GaBP2 (space group P3m1) (+0.8% biaxial strain in the (11-20) plane) was studied in r²SCAN, where its lattice constant a equals 3.527 Å, its lattice constant c equals 11.93 Å, its density equals 3.701 g/cm³, its mean distance to the nearest neighbour equals 2.109 Å, its shortest distance from Ga to its first shell of neighbours equals 2.253 Å and its longest distance from Ga to its first shell of neighbours equals 2.366 Å.

Within HSE, Cd5HgSTe5 (space group Pmm2) is found to have a lattice constant a of 4.570 Å, a lattice constant b of 4.570 Å, a lattice constant c of 19.26 Å, a density of 5.915 g/cm³ and a mean distance to the nearest neighbour of 2.777 Å.

Na2InBiI6 (space group R3) was studied in HSE, where its lattice constant a equals 8.118 Å, its lattice constant c equals 22.46 Å, its density equals 4.397 g/cm³, its mean distance to the nearest neighbour equals 3.152 Å, its shortest distance from In to its first shell of neighbours equals 3.416 Å and its longest distance from In to its first shell of neighbours equals 3.495 Å.

Within HSE, Ba2BiTaO6 (space group C2/m) (-4.5% uniaxial strain along [010]) is found to have a lattice constant a of 10.52 Å, a lattice constant b of 5.766 Å, a lattice constant c of 6.207 Å, a density of 8.213 g/cm³, a mean distance to the nearest neighbour of 2.166 Å and a shortest distance from Ta to its first shell of neighbours of 1.978 Å.